DFT results

NaLi<sub>2</sub>Se<sub>9</sub> in Imm2
functional: MACE-MPA-0 (machine-learned potential)
remark: without LO-TO splitting
top optical phonon: 232 cm-1

antiperovskite Sc<sub>3</sub>SnC
functional: DFT (r2SCAN)
energy of formation: -0.94 eV/atom

MgTi<sub>2</sub>Sn in P4/mmm
functional: PET-MAD-S 1.6 (machine-learned potential)
remark: without LO-TO splitting
top optical phonon: 289 cm-1

Cu<sub>2</sub>HgGeS<sub>2</sub>Te<sub>2</sub> in Fmm2
functional: PET-OMat-S (machine-learned potential)
energy of formation: -0.17 eV/atom

anti-K2NiF4-type K<sub>4</sub>OBr<sub>2</sub>
functional: optPBE-vdW
computed band gap: 0.87 eV

NaBiTe<sub>2</sub> in R3m
functional: DFT (PBEsol)
elastic Debye temperature: 149.8 K

InSnSb in P3m1, uniaxial [0001] strain of +1.5%, laterally clamped
functional: LAK
density of states within about 0.2 eV of the Fermi level: 0.358 states/eV per atom
mean Fermi velocity: 7.357 10⁵ m/s

InGa4PAs4 in Cm
functional: DFT (r2SCAN)
volume: 23.3 Å³/atom

NiAgCu<sub>3</sub> in Imm2, (001) biaxial strain, ε = +3%
functional: DFT (PBEsol)
lowest optical phonon at the zone centre (negative if imaginary): 94.56 cm⁻¹

ZrPdSi in P-62m
functional: hybrid DFT (HSE06)
density of states within about 0.2 eV of the Fermi level: 0.307 states/eV per atom

CN in Pnnm, -0.5% uniaxial deformation along [010]
functional: DFT (r2SCAN)
lowest optical phonon at the zone centre (negative if imaginary): 295.1 cm⁻¹

Ir<sub>2</sub>In<sub>2</sub>B in Immm
functional: DFT (PBEsol)
remark: without LO-TO splitting
top optical phonon: 626 cm-1

NiCu<sub>2</sub> in Cmcm, constrained to the TiCu<sub>2</sub> lattice
functional: DFT (PBEsol)
highest zone-centre vibration of the computed cell: 178.3 cm⁻¹

La<sub>3</sub>In<sub>2</sub>Ge in P-3m1
functional: MACE-MPA-0 (machine-learned potential)
elastic constant C44: 14.19 GPa
Poisson's ratio (Hill average): 0.378
longitudinal speed of sound in a polycrystal: 3.228 km/s
transverse speed of sound in a polycrystal: 1.431 km/s
elastic Debye temperature: 156.1 K

FeS (iron(II) sulfide) in P4/nmm
functional: HSE06+D3(BJ)
density of states within about 0.2 eV of the Fermi level: 0.279 states/eV per atom
mean Fermi velocity: 4.909 10⁵ m/s

CsIS<sub>3</sub> in R3m
functional: DFT (r2SCAN)
remark: doubtful
static permittivity: 8.6